Simulation summary

[optB88-vdW] H2HgF4 (space group C2/m), at 3 GPa (remark: without LO-TO splitting): maximum zone-center phonon frequency (no LO-TO splitting) = 1845 cm^-1
[LDA] YOs (space group P63/mmc): wavenumber of the lowest-lying optical phonon at the Brillouin zone centre (negative if imaginary) = 94.10 cm^-1
[PBEsol] Sc2AuCu (space group Fm-3m) (remark: without LO-TO splitting): maximum zone-center phonon frequency (no LO-TO splitting) = 231 cm^-1
[PBEsol] HgMg5S3Se3 (space group P3m1): formation enthalpy = -1.11 eV/atom
[SCAN] NbRh (space group P4/mmm), +1.6% biaxial strain in the (100) plane: DOS near E_F (about ±0.2 eV) = 0.797 states/eV per atom, Fermi-surface average of v_F = 6.291 10⁵ m/s, strain energy per atom = 11.36 meV/atom, mean in-plane stress (negative in compression) = 7.847 GPa
[PBEsol] NaO2Cl (space group C2/c), +0.5% uniaxial strain along [001]: strain energy per atom = 0.053 meV/atom, uniaxial stress σ (positive in tension) = 0.225 GPa
[r2SCAN] GaAl5PAs5 (space group P3m1), +2.4% biaxial strain in the (0001) plane, other dimensions held: wavenumber of the lowest-lying optical phonon at the Brillouin zone centre (negative if imaginary) = 45.72 cm^-1, mean electronic dielectric constant ε_∞ = 8.717, directionally averaged long-wavelength refractive index = 2.953
[optB88-vdW] WTaRh6 (space group P-6m2): theoretical bandgap energy = 0.00 eV
[r2SCAN] Sr2TiPbO6 (space group C2/m): effective mass of electrons = 0.39 m₀
[PET-OMAD-S (machine-learned potential)] Au2ZnSnTe4 (space group I-4): wavenumber of the lowest-lying optical phonon at the Brillouin zone centre (negative if imaginary) = 20.41 cm^-1
[PET-OMAD-S (machine-learned potential)] Zr2InN (space group R-3m) (remark: without LO-TO splitting): maximum zone-center phonon frequency (no LO-TO splitting) = 522 cm^-1
[PET-MAD-S 1.6 (machine-learned potential)] Sr2Ca2Bi2S (space group I4/mmm): compression modulus = 35 GPa